Simulation summary

With r2SCAN meta-GGA, we obtain for Co₇AuIn₄ (space group P2/m) a density of states within about 0.4 eV of the Fermi level of 0.806 states/eV per atom, a spin polarisation near the Fermi level of -57.53 % and a largest spin moment on one atom of 2.241 μB.

Calculations on a two-dimensional structure of InGaSeTe with WC (remark: doubtful) yield an electron affinity of 4.32 eV.

Experimentally, Cd (hcp (A3), P63/mmc) has a work function of 3.92 eV (thermionic). With DFT (PBE), we obtain for a (0001)-oriented hcp Cd surface (7.9 Å thick layer) (remark: doubtful: the k-mesh, or the interpolation on it, may be too coarse) a work function of 4.00 eV.

With DFT (PBEsol), we obtain for NiAl (space group R3̄m) a density of states within about 0.2 eV of the Fermi level of 0.397 states/eV per atom and a mean Fermi velocity of 6.344 10⁵ m/s.

Calculations on a (112̄0)-oriented TiMoNH surface (space group R3m) (5.9 Å thick layer) with DFT-LDA yield a calculated band gap of 0.00 eV.

Calculations on a (100)-oriented SiGe₅ surface (space group I4̄m2) (8.0 Å thick hydrogen-passivated film) with DFT (PBEsol) yield an ionization potential of 4.46 eV.

With DFT (PBEsol), we obtain for a two-dimensional structure of NbS₂ a lattice constant a of 3.299 Å and a height between the outermost atoms of 3.115 Å.

With DFT (PBEsol), we obtain for BiSb₅Ni₆ (space group R32) a formation energy of -0.27 eV/atom.

Calculations on Pt₄SiGe₃ (space group Pm) with PET-OMat-S (machine-learned potential) yield a bulk modulus of 149 GPa.

Calculations on a (001)-oriented Li₄RhH₄ surface (space group I4/m) (6.0 Å thick layer) with r2SCAN meta-GGA yield a density of states within about 0.2 eV of the Fermi level of 0.134 states/eV per atom.

Calculations on a neutral Al-on-Ga antisite in In2GaAlN4 (space group I-4) (32-atom cell) with DFT (PBE) yield a mean outward shift of the defect site's first shell of neighbours of -0.056 Å and a largest shift of a host atom of 0.057 Å.

Calculations on the (001) surface of PdSe2 (space group Pa-3) (6.2 Å film) with WC (remark: doubtful) yield a density of states within about 0.2 eV of the Fermi level of 0.317 states/eV per atom.

As measured, bulk Sb2S3 (Pnma) has a smallest direct gap of 1.72 eV (single crystal, direct, optical absorption). Calculations on a sheet of Sb2S3 (space group Pnma) (2 layers) with HSE06@PBE yield a calculated smallest direct gap of 1.906 eV.

With PBE+D3(BJ), we obtain for a two-dimensional structure of Al₃In₂GaSe₆ (remark: doubtful: it includes the strain energy of another functional's geometry) an energy of mixing from In5GaSe6 and Al5GaSe6 as such sheets of -10.57 meV/atom.

With SCAN, we obtain for a (112̄0)-oriented Cd₂HgSeTe₂ surface (space group P3m1) (6.8 Å thick layer) (remark: doubtful: it includes the strain energy of another functional's geometry) a surface energy of 0.24 J/m2.

With r2SCAN meta-GGA, we obtain for CdMg₃S₃Te (space group P3m1) a lattice constant a of 4.187 Å and a lattice constant c of 13.60 Å.

Calculations on C14 HfAl2 (space group P63/mmc) with SCAN yield a density of states within about 0.4 eV of the Fermi level of 0.320 states/eV per atom.

Calculations on a neutral vacancy on the oxygen sublattice (V_O) in Ti₂SO (space group Imm2) (32-atom host supercell, chemical potentials taken from the elemental phases) with DFT (PBEsol) yield a formation energy of 5.41 eV.

With DFT (PBE), we obtain for a (100)-oriented MgNb₂O₆ surface (space group P4̄2₁m) (4.8 Å thick layer) a mean distance to the nearest neighbour of 1.858 Å, a distance between the film's outermost nuclei of 4.848 Å and a shortest distance between two atoms of 1.787 Å.

With DFT-LDA, we obtain for a neutral vacancy on the gallium sublattice (V_Ga) in β-GaS (space group P6₃/mmc) (32-atom simulation cell, Ga-rich chemical potentials) (remark: doubtful: it includes the strain energy of another functional's geometry) a formation energy of 3.46 eV.

With PBE0@PBE, we obtain for a (001)-oriented SrI₂ surface (space group Pnma) (8.5 Å thick layer) an electron affinity of 3.39 eV.

Calculations on the (010) surface of marcasite-type FeSe2 (space group Pnnm) (5.8 Å film) with DFT (PBE) (remark: doubtful) yield a surface energy of 0.91 J/m2.

Calculations on a (100)-oriented Ga₂AlNAs₂ surface (space group I4̄m2) (7.6 Å thick layer) with PBEsol+D3(BJ) (remark: doubtful: it includes the strain energy of another functional's geometry) yield a surface energy of 0.89 J/m2.

Calculations on a neutral vacancy on the zinc sublattice (V_Zn) in MgZnO₂ (space group R3̄m) (biaxial ε∥ = -1.6% in (0001) ({111} in cubic indices), 28 atoms/cell) with LDA (VWN) (remark: doubtful: the moment doesn't fit the electron count, so bands are partly filled on this k-mesh) yield a net spin moment of the cell of 1.323 μB and a largest spin moment on one atom of 0.094 μB.

With PBE+D3(BJ), we obtain for Cu₃Sn (space group P6₃/mmc) a density of states within about 0.2 eV of the Fermi level of 0.254 states/eV per atom.

Calculations on a (111)-oriented Mo₃Ni surface (space group Pm3̄m) (8.8 Å thick layer) with DFT (PBEsol) yield a work function of 4.90 eV.

With DFT (PBE), we obtain for W₂MoSi₃Ge₃ (space group C2) a volume of 14.5 Å³/atom.

Calculations on a neutral vacancy on the aluminum sublattice (V_Al) in alpha-NaAlO₂ (space group R3̄m) (28-atom supercell, +1.2% in-plane biaxial strain, (0001)-oriented in the ordered crystal's frame) with PBE+D3(BJ) yield a net spin moment of the cell of 3 μB and a largest spin moment on one atom of 0.451 μB.

With HSE06 hybrid DFT, we obtain for GeSi₃O₈ (space group Cmmm) a calculated widest gap near the Fermi level of 5.608 eV and a calculated gap between filled and empty levels of 5.608 eV.

With DFT-LDA, we obtain for a (100)-oriented tetragonal YC₂ surface (space group I4/mmm) (5.4 Å thick layer) (remark: doubtful: it includes the strain energy of another functional's geometry) a surface energy of 1.57 J/m2.

With DFT (PBE), we obtain for Cl substituting for Se (next to 1 Mo and 2 Ta) in a sheet of TaMoSe4 (1 in 24) a density of states within about 0.4 eV of the Fermi level of 0.443 states/eV per atom.

Calculations on TaNbAs₂O₁₀ (space group P4mm) with DFT-LDA yield a formation energy of -2.27 eV/atom.